Calculated properties

Within r²SCAN-L, tetragonal ScPt6Ag in P4/mmm, no. 123 ((001)-plane biaxial strain: +1.6%) is found to have a V/N of 16.3 Å³/atom.
Within MACE-MPA-0 (machine-learned potential), WMoCo6 in P-6m2 is found to have a bulk modulus of 260 GPa.
tetragonal HfTiCoIn in P4mm, no. 99 (+1% uniaxial deformation along [110]) was studied in DFT-PBEsol, where its density of electronic states g(E) within roughly 0.2 eV on either side of the Fermi level equals 1.236 states/eV per atom, its avg. Fermi velocity vF equals 2.027 10⁵ m/s, its maximum local spin moment equals 0.098 μB, its strain energy equals -0.112 meV atom⁻¹, its uniaxial normal stress (compression negative) equals 0.434 GPa and its electron spin polarization in an energy window around EF equals -6.15 %.
orthorhombic HfRuNiSi2 in Cccm, no. 66 was studied in DFT (r2SCAN), where its V/N equals 14.3 Å³/atom.
monoclinic Pd8Zn2P in C2/m, no. 12 was studied in BEEF-vdW (remark: doubtful: it includes the strain energy of another functional's geometry), where its formation energy equals -0.36 eV atom⁻¹.
calcium metagermanate wollastonite (+2.4% biaxial strain in (001), no Poisson relaxation) was studied in hybrid DFT (HSE06), where its calculated E_gap equals 5.17 eV.
Within CHGNet 0.3.0 (machine-learned potential), orthorhombic NiVO4 in Imma, no. 74 is found to have a modulus of rigidity (Hill average) of 34.97 GPa, an E_Hill of 91.78 GPa, a Hill-averaged Poisson ratio of 0.312, a polycrystalline P-wave velocity of 5.247 km/s, a shear sound speed (polycrystalline) of 2.741 km/s and a ΘD (elastic) of 419.3 K.
Within vdW-DF-C09, hexagonal FeN3O3Br in P63mc, no. 186 (under 1 GPa) (remark: doubtful) is found to have a harmonic mean of the directional hole effective masses of 3.958 mₑ.
Within hybrid DFT (HSE06), cubic CrHf2Pd in Fm-3m, no. 225 (remark: doubtful: it includes the strain energy of another functional's geometry) is found to have a formation energy of -0.03 eV atom⁻¹.
monoclinic NiSn2P3 in Cm, no. 8 was studied in PET-OMat-S (machine-learned potential) (remark: without LO-TO splitting), where its maximum zone-center phonon frequency (no LO-TO splitting) equals 362 1/cm.
tetragonal Ba2Sr2SiGe in P-4m2, no. 115 was studied in PET-MAD-S 1.6 (machine-learned potential), where its modulus of rigidity (Hill average) equals 14.67 GPa, its E_Hill equals 37.42 GPa, its elastic stiffness constant C11 equals 46.24 GPa, its elastic stiffness constant C12 equals 26.00 GPa, its elastic stiffness constant C13 equals 11.01 GPa and its elastic stiffness constant C33 equals 61.27 GPa.
orthorhombic indium monobromide in Cmcm, no. 63 ((010)-plane biaxial strain: -3%) was studied in DFT-PBEsol, where its strain energy equals 8.639 meV atom⁻¹ and its average in-plane stress (tensile positive) equals -1.419 GPa.
tetragonal Ba2HfO4 in I4/mmm, no. 139 was studied in DFT-PBEsol, where its modulus of rigidity (Hill average) equals 62.70 GPa, its E_Hill equals 160.8 GPa, its elastic stiffness constant C11 equals 251.3 GPa, its elastic stiffness constant C12 equals 59.33 GPa and its elastic stiffness constant C13 equals 70.58 GPa.
tetragonal K6ZnCdH10 in I-42m, no. 121 ((001)-plane biaxial strain: -1%) was studied in DFT (r2SCAN), where its V/N equals 17.7 Å³/atom.
Within DFT-PBEsol, TaAsTe in P4/nmm (on the lattice of TaAsSe) is found to have a density of electronic states g(E) within roughly 0.2 eV on either side of the Fermi level of 0.736 states/eV per atom.
monoclinic HfSnS3Se in Pm, no. 6 was studied in r²SCAN+D3(BJ), where its bulk modulus equals 35 GPa.